[BEEF-vdW on rev-vdW-DF2 geometries] Cu(111) (clean surface), ordered monolayer of the carboxylic acid C8H8O2 (R-COOH → RCOO* + ½ H2, R = benzyl), packing density 3.64 molecules/nm², 1 per supercell (remark: this kind of calculation missed its lab check; such changes were mostly too negative): ΔWF upon coating = -0.49 eV
[HSE06] V_N–2H complex near the Al2O3/GaN(0001) interface, interface 2 (Al2O3 on N-polar GaN(000-1)), 0.9 Å into the GaN (remark: one site in one model; includes a wider rearrangement of the stack; the defect moves or rebonds away from this site; an unsure charge correction; not checked against measurements): energy required to remove 2 H as free atoms, with the charge staying at +3 = 5.54 eV
[HSE06] an O vacancy near the interface of SiO2 on GaN(1-100), 0.7 Å into the amorphous SiO2 from interface 1, total charge 0, reaction: the O vacancy + H2 → 2 H on its cations (remark: one path at one site in one model; an end point may not be fully relaxed; not checked against measurements): E_TS relative to neutral site + H2(g) = 2.08 eV
[DD-PBE0 on HSE06 geometries] 4H-CSi, Mg_Si–As_Si pair, 4H polytype, charge 0, spin 1/2, on the quasi-cubic site of Si and the quasi-cubic site of Si, about C1 symmetry, nucleus: As with 4 C at 1.86 to 1.93 Å, part of the defect, 5.01 Å from the atom with the most spin (remark: the isotropic part lacks core polarization): isotropic part of the ⁷⁵As hyperfine interaction = 0.59 MHz, axial component T of the As-75 hyperfine tensor (A∥ = a_iso + 2T) = 1.34 MHz
[r²SCAN+rVV10] β-Si3N4(0001) with 6.0 NH2 and 6.0 NH per nm², reaction N-H* + GeH4 → N-GeH3* + H2 (first ligand exchange), 1.50 nm² cell: calculated HOMO–LUMO gap of the thin slab before reaction (including surface states) = 3.70 eV, calculated transition-state bandgap of the thin slab with surface states included = 3.52 eV, calculated electronic gap of the thin slab model with its surface states following the reaction and release of any volatile product = 3.77 eV
[HSE06] HfZrO4 [Pc], Ta on Hf's site, polar orthorhombic phase, Hf and Zr in alternate (001) planes, charge -2, spin 1/2, about C1 symmetry, nucleus: Ta with 6 O at 2.06 to 2.36 Å, part of the defect and with the most spin (remark: this charge is never the stable one): ∫(ρ↑ − ρ↓) dV over the atom's Voronoi cell = 0.623 electrons, l = 0 projected spin population in the atom's PAW sphere = 0.108 electrons, p-orbital spin population in the atom's PAW sphere = 0.001 electrons, integrated d spin density inside the atomic PAW sphere = 0.569 electrons, f-electron spin density integrated over the atomic PAW sphere = 0.001 electrons
[PBEsol ΔSCF on r²SCAN+rVV10 geometries] α-cristobalite SiO2(101) with 4.9 single silanols per nm², Si atom (in C4H11O2Si; bonded to H and 2 O, and to O of the surface) of the adsorbed product of the step O-Si(OEt)3* → O-SiH(OEt)2* + MeCH=O (earlier: Si(OEt)4 binds at O-H and loses OEt as EtOH), coverage 0.61 per nm² (remark: its lab check passed, but had no case like this; the product may have lower forms): E_B(Si 2p3/2) (adsorbate-free surface E_vac = 0, calibrated to one experimental line) = 108.06 eV, Si 2p3/2 BE shift from the substrate signal = -0.34 eV
[HSE06] O vacancy with 2 N in place of 2 O beside it near the interface of amorphous SiO2 on β-Ga2O3(-201), at a depth of 1.0 Å inside the β-Ga2O3, measured from interface 1 (remark: one site in one model; the defect moves or rebonds away from this site): total spin magnetization in charge state +1 = 1 μB, largest atomic Hirshfeld spin population, on N, charge state +1 = 0.79 μB
[TASK] Hf-site In near the a-HfO2/a-In3GaZn2O8 interface, site in the amorphous In3GaZn2O8 film, 0.0 Å off interface 1, CN = 6 (O) (remark: one site in one model; shallow levels aren't counted): equilibrium trap charge state with E_F at E_v of a-In3GaZn2O8 = 1 e, equilibrium charge state at E_F = E_C in a-In3GaZn2O8 = -1 e
[RPBE//rev-vdW-DF2] reaction MoH2Cp2* → MoH2(cyclo[CCHCHCHCH])(Cp)* + H* on Si-terminated tetragonal MoSi2(112) precovered with 4.8 CH3 per nm², lateral cell area: 1.65 nm² (remark: it binds differently on the clean surface): TS energy shift, covered minus clean surface, gas-referenced = 2.10 eV
[transition-state theory on RPBE with PBEsol's prefactor] single Hf adatom at a densely packed step edge of V(110) (remark: the same calculation in r2SCAN+rVV10 missed its lab check on barriers; only a scale, as the barrier is under 3 kT): single-path rate of terrace migration by hopping at 250 °C = 8.3e+10 s⁻¹, single-path rate of terrace migration by hopping at 400 °C = 1.5e+11 s⁻¹
[LAK on r²SCAN geometries] amorphous In-Ga oxide (In:Ga = 3:1), Ga atom (bonded to 5 O; 3.25 Å from the defect) at interstitial H (charge -1; as H on metal; nearest metals In at 1.9 Å, In at 1.9 Å, In at 2.4 Å, In at 3.1 Å and In at 3.2 Å) (remark: such values missed their lab check; a learned potential made the glass; usually not the lowest form at this charge): quadrupole interaction constant C_Q of the ⁷¹Ga nucleus = -14.0 MHz